{"compound": "MoIrNi", "space_group": "P21/m", "method": "DFT (PBEsol)", "lowest Γ-point phonon frequency excluding acoustic modes (imaginary reported as negative) [cm-1]": 122.6}
{"compound": "monoclinic Ti2InTe4", "space_group": "P2/m, monoclinic", "method": "DFT (PBEsol)", "lowest Γ-point phonon frequency excluding acoustic modes (imaginary reported as negative) [cm-1]": 41.88}
{"compound": "C7H13Cl2N", "space_group": "P212121", "system": "at 0.5 GPa", "method": "HSE06+D3(BJ)", "remark": "doubtful: the cell isn't fully relaxed", "lowest Γ-point phonon frequency excluding acoustic modes (imaginary reported as negative) [cm-1]": 31.94}
{"compound": "tetragonal CaIn2Bi", "space_group": "P4/mmm, tetragonal", "method": "PET-MAD-S 1.6 (machine-learned potential)", "lowest Γ-point phonon frequency excluding acoustic modes (imaginary reported as negative) [cm-1]": -37.96}
{"compound": "cubic MnAu2Ga", "space_group": "Fm-3m, cubic", "method": "MACE-MPA-0 (machine-learned potential)", "lowest Γ-point phonon frequency excluding acoustic modes (imaginary reported as negative) [cm-1]": 76.05}
{"compound": "tetragonal Pt3PdIn2", "space_group": "P4/mmm, tetragonal", "method": "PET-MAD-S 1.6 (machine-learned potential)", "lowest Γ-point phonon frequency excluding acoustic modes (imaginary reported as negative) [cm-1]": 50.28}
{"compound": "orthorhombic Ag2HgSiSe4", "space_group": "Pmn21, orthorhombic", "method": "PET-OMAD-S (machine-learned potential)", "lowest Γ-point phonon frequency excluding acoustic modes (imaginary reported as negative) [cm-1]": 16.49}
{"compound": "CeLi2In", "space_group": "P4/mmm", "method": "PET-OMat-S (machine-learned potential)", "remark": "doubtful: it relaxed to a cell whose proportions differ from the given one's by over 8%", "lowest Γ-point phonon frequency excluding acoustic modes (imaginary reported as negative) [cm-1]": 62.21}
{"compound": "tetragonal Ba2FeZnN", "space_group": "P4/mmm, tetragonal", "method": "hybrid DFT (HSE06)", "remark": "not the ground state; doubtful", "lowest Γ-point phonon frequency excluding acoustic modes (imaginary reported as negative) [cm-1]": 41.82}
{"compound": "CsSrH3", "space_group": "Pm-3m", "method": "DFT (r2SCAN)", "lowest Γ-point phonon frequency excluding acoustic modes (imaginary reported as negative) [cm-1]": 68.82}
{"compound": "tetragonal LaRhSiP", "space_group": "P4/nmm, tetragonal", "method": "hybrid DFT (HSE06)", "lowest Γ-point phonon frequency excluding acoustic modes (imaginary reported as negative) [cm-1]": 69.40}
{"compound": "Y4AuCd", "space_group": "P4/mmm", "method": "MACE-MPA-0 (machine-learned potential)", "lowest Γ-point phonon frequency excluding acoustic modes (imaginary reported as negative) [cm-1]": 46.08}